Computed values

Task: estimate the PBEsol+SOC result for the (11-20) trigonal Rh2Co3Ni surface (P3m1) (3.9 Å thick film).
Answer: work function 4.61 eV

Q: What does vdW-DF-cx give for the (001) monoclinic La3InSn3 surface (C2/m) (14.7 Å thick film)?
A: The work function is 2.62 eV.